First-principles data

We ran MACE-MPA-0 (machine-learned potential) on Sr2HfSnO6 (P4/m) and found that its elastic modulus C44 is 87.95 GPa, its Poisson's ratio (Hill) is 0.243, its longitudinal acoustic velocity (polycrystalline average) is 6.220 km s⁻¹, its transverse sound velocity vt of the polycrystalline aggregate is 3.622 km s⁻¹ and its elastic Debye temperature θD is 498.6 K.

We ran r²SCAN on NbIr3 (Pm-3m) (at a pressure of 7.5 GPa) and found that its elastic modulus C44 is 279.4 GPa, its Poisson's ratio (Hill) is 0.245, its longitudinal acoustic velocity (polycrystalline average) is 5.994 km s⁻¹, its transverse sound velocity vt of the polycrystalline aggregate is 3.483 km s⁻¹ and its elastic Debye temperature θD is 470.1 K.

When ScSbSe2Te (R3m) is calculated with PET-OMAD-S+D3(BJ) (machine-learned potential), the elastic modulus C44 is 46.72 GPa.

We ran SevenNet-l3i5 (machine-learned potential) on TiSiC2 (P3m1) and found that its elastic modulus C44 is 46.05 GPa, its Poisson's ratio (Hill) is 0.364, its longitudinal acoustic velocity (polycrystalline average) is 8.492 km s⁻¹, its transverse sound velocity vt of the polycrystalline aggregate is 3.923 km s⁻¹ and its elastic Debye temperature θD is 575.8 K.

We ran PET-OMat-S+D3(BJ) (machine-learned potential) on rhombohedral Sb2Se3 (R-3m) and found that its elastic modulus C44 is 24.09 GPa.

We ran PET-OMAD-S+D3(BJ) (machine-learned potential) on KSnAs (P63mc) and found that its elastic modulus C44 is 22.17 GPa, its Poisson's ratio (Hill) is 0.255, its longitudinal acoustic velocity (polycrystalline average) is 3.567 km s⁻¹, its transverse sound velocity vt of the polycrystalline aggregate is 2.046 km s⁻¹ and its elastic Debye temperature θD is 220.4 K.

When CsScF4 (I-4m2) is calculated with SevenNet-l3i5 (machine-learned potential), the elastic modulus C44 is 4.81 GPa, the Poisson's ratio (Hill) is 0.301, the longitudinal acoustic velocity (polycrystalline average) is 2.586 km s⁻¹, the transverse sound velocity vt of the polycrystalline aggregate is 1.379 km s⁻¹ and the elastic Debye temperature θD is 162.7 K.

We ran WC on rock-salt NbC and found that its elastic modulus C44 is 172.0 GPa, its Poisson's ratio (Hill) is 0.229, its longitudinal acoustic velocity (polycrystalline average) is 8.796 km s⁻¹, its transverse sound velocity vt of the polycrystalline aggregate is 5.218 km s⁻¹ and its elastic Debye temperature θD is 770.0 K. Measurements on it find a C44 of 150 GPa (rock salt, single crystal), a Poisson's ratio of 0.227 and a Debye temperature of 761 K (calorimetric, per gram-atom basis, average or preferred value, low-temperature heat capacity).